DFT results

Be diffusion along the Σ5 (210)[001] symmetric tilt grain boundary in fcc Rh by RPBE (remark: the same calculation in r2SCAN missed its lab check) -> segregation energy, E_seg, with respect to the most stable bulk site in Rh (negative for attraction) -1.13 eV